Formula; System; Theory; Remark; log10(r/s⁻¹) for barrier crossing per vacant site from the gas at 1 Torr and 25 °C; log10(r/s⁻¹) for barrier crossing per vacant site from the gas at 1 Torr and 250 °C; log10(r/s⁻¹) for barrier crossing per vacant site from the gas at 1 Torr and 600 °C; Base-10 logarithm of the first-order rate constant in s⁻¹ for reaction of the adsorbed reactant at 25 °C; Base-10 logarithm of the first-order rate constant in s⁻¹ for reaction of the adsorbed reactant at 250 °C; Base-10 logarithm of the first-order rate constant in s⁻¹ for reaction of the adsorbed reactant at 600 °C
α-cristobalite SiO2(101) with 4.9 single silanols per nm²; "etch step (*O)SiCl3 + HF(g) → *OH + SiCl3F(g) (HF breaking the last Si-O back bond; once the site has reacted with 2 HCl), 1.63 nm² cell"; transition-state theory on HSE06-D3(BJ)//r2SCAN+rVV10; r2SCAN+rVV10 missed its lab check on barriers; -16.0; -8.2; -4.0; -14.7; -2.9; 3.4